Rb2V4O11 (P2)
functional: DFT-r2SCAN
cell volume per atom: 16 A^3/atom